Task: estimate the r2SCAN+rVV10 result for P4Se4Br3Cl (Cm) (remark: doubtful: it includes the strain energy of another functional's geometry).
Answer: formation energy from the elements -0.2 eV/atom

Task: estimate the MACE-MPA-0 (machine-learned potential) result for tetragonal TaIr₄Al₅ (P4/mmm).
Answer: formation energy from the elements -0.8 eV/atom

Q: What does r2SCAN give for rhombohedral Cd₂NH (R3̄m)?
A: The formation energy from the elements is 0.5 eV/atom.

Task: estimate the PBEsol result for orthorhombic LaYPd₂ (Amm2).
Answer: formation energy from the elements -0.8 eV/atom